Computed values

In6PAs4Sb (space group R3, #146); PET-OMAD-S (machine-learned potential); ΔHf -0.17 eV per atom
HfZr3O8 (space group C2/c); DFT (PBE); ΔHf -3.45 eV per atom
In3Al3AsSb5 (space group Pmm2); r2SCAN meta-GGA; ΔHf -0.27 eV per atom
FeSi-type AuBe; DFT-LDA; ΔHf -0.19 eV per atom
MgZn2O3 (space group P3m1, #156); DFT-LDA; ΔHf -2.25 eV per atom
KBiHf2O6 (space group P4/mmm, #123); DFT (PBE) (remark: doubtful: it includes the strain energy of another functional's geometry); ΔHf -2.60 eV per atom
Li2AuSn (space group F-43m, #216); PET-OMat-S (machine-learned potential); ΔHf -0.55 eV per atom
LaBi2 (space group Cmce, #64); DFT (PBEsol); ΔHf -0.75 eV per atom